Calculated properties

Compound; Space group; System; Theory; Remark; Surface energy [J/m²]
Ca3W2N6; I4/mmm; (101) surface, 11.4 Å film; DFT (PBEsol); -; 1.1
La3FeGa3Ge2; P-62m; (10-10) surface, 6.2 Å film; DFT (r2SCAN); -; 1.0
RuNi3Cu2; P3m1; (11-20) surface, 6.3 Å film; DFT (r2SCAN); doubtful; 2.2
PdAu4Al; Amm2; (010) surface, 4.0 Å film; DFT (r2SCAN); doubtful: it includes the strain energy of another functional's geometry; 1.2
Al2PAs; P-6m2; (11-20) face, 5.5 Å thick film; PET-OMAD-S (machine-learned potential); -; 0.5
SrTiIr; P4/nmm; (100) face, 8.6 Å thick film; SCAN+rVV10; doubtful: it includes the strain energy of another functional's geometry; 1.4
gallium(I) tetrachloroaluminate; P21/c; (001) face, 4.7 Å thick film; hybrid DFT (HSE06); doubtful: it includes the strain energy of another functional's geometry; 0.0
SrPd2Sb; Pnma; (100) face, 11.6 Å thick film; PET-MAD-S 1.6 (machine-learned potential); -; 1.0
Pb3CdSnS5; R3m; (11-20) face, 4.1 Å thick film; DFT (PBEsol); -; 0.2
TiVC; I41md; (110) surface, 4.3 Å film; mBEEF; doubtful: it includes the strain energy of another functional's geometry; 2.0
RuPS; P21/c; (001) face, 10.8 Å thick film; BLYP; doubtful: it includes the strain energy of another functional's geometry; 0.5
Cs2PdH4; P42/mnm; (100) face, 15.3 Å thick film; DFT (r2SCAN); -; 0.2
Pu2Rh2In; P4/mbm; (100) surface, 3.7 Å film; DFT (r2SCAN); -; 1.2
Sr6InAl; I4/mmm; (100) surface, 14.3 Å film; DFT (PBEsol); -; 0.5
η-AuSn4; Ccce; (010) surface, 11.8 Å film; DFT (r2SCAN); -; 0.4
Cu4ZrS4; I-42m; (001) face, 16.0 Å thick film; DFT (PBEsol); -; 0.2